At the r²SCAN level, Hg3Te2Cl2 in I213, no. 199 shows a formation enthalpy of -0.54 eV atom⁻¹.
According to vdW-DF-C09, MgHgS2 in R-3m has a formation enthalpy of -0.90 eV atom⁻¹.
According to HSE, LaYRu2Si2 in P4mm has a formation enthalpy of -0.96 eV atom⁻¹.
According to PBEsol+D3, Mg3SrGe2 in Pn-3m, no. 224 (remark: doubtful: it includes the strain energy of another functional's geometry) has a formation enthalpy of -0.25 eV atom⁻¹.
According to optB86b-vdW, SrCa3Pb2Sn2O12 in P1 (remark: doubtful: it includes the strain energy of another functional's geometry) has a formation enthalpy of -2.25 eV atom⁻¹.
According to r²SCAN, Ni2CuW in I-4m2, no. 119 has a formation enthalpy of 0.17 eV atom⁻¹.
At the GGA-PBEsol level, ZrBaN2 in I-42d, no. 122 shows a formation enthalpy of -1.36 eV atom⁻¹.
According to WC, GaSr2Ba in P4mm, no. 99 (remark: doubtful: it includes the strain energy of another functional's geometry) has a formation enthalpy of -0.19 eV atom⁻¹.
According to r²SCAN, Al6P5As in P3m1, no. 156 has a formation enthalpy of -0.72 eV atom⁻¹.
At the SCAN+rVV10 level, SbRhF6 in R-3, no. 148 shows a formation enthalpy of -2.11 eV atom⁻¹.
At the PET-OMat-S (machine-learned potential) level, Y2InS in R-3m shows a formation enthalpy of -1.25 eV atom⁻¹.
According to MACE-MPA-0 (machine-learned potential), Ni3Ti2 in C2/m, no. 12 has a formation enthalpy of -0.36 eV atom⁻¹.